Simulation summary

Task: estimate the r²SCAN result for Sr2CaRhO6 in P21/c (at 600 K).
Answer: lattice thermal conductivity 1.4 W/(m K), isotopically pure lattice thermal conductivity 1.4 W/(m K), lattice thermal conductivity in 100 nm grains 1.3 W/(m K), lattice thermal diffusivity 0.50 mm²/s, isochoric heat capacity 2.86 MJ/(m³ K) and heat capacity weighted anharmonic linewidth percent of frequency 7.5